Simulation summary

With r2SCAN+rVV10, we obtain for tetragonal Ba4Ga4SnSe12 [P-421c] a net moment of 0.00 μB per atom.
Calculations on monoclinic KNi3(PO4)(P2O7) [P21/c] with r2SCAN+U (remark: the magnetic order is undecided) yield a net moment of 0.00 μB per atom.
With HSE06, we obtain for monoclinic LaMoO4 [C2/c] a net moment of 0.00 μB per atom.
With HSE06+D3, we obtain for tetragonal As2OS2 [P4/nmm] a net moment of 0.00 μB per atom.
With r²SCAN, we obtain for Li4MgGa [P6/mmm] a net moment of 0.00 μB per atom.
With r2SCAN+rVV10, we obtain for Li2Ni12P7 [P-6] a net moment of 0.00 μB per atom.
With r²SCAN, we obtain for Hf4Co [Cmcm] a net moment of 0.00 μB per atom.
Calculations on triclinic VS2I2 [P-1] with r2SCAN+rVV10 yield a net moment of 0.00 μB per atom.
Calculations on Zr2CuGe4 [Cmcm] with r²SCAN yield a net moment of 0.00 μB per atom.
Calculations on BaSiO3 [P212121] with r²SCAN yield a net moment of 0.00 μB per atom.
Calculations on antiperovskite Sc3AlC [Pm-3m] with r²SCAN yield a net moment of 0.00 μB per atom.
With r2SCAN+U, we obtain for rhombohedral K2Mn3(HPO3)4 [R-3m] a net moment of 0.00 μB per atom.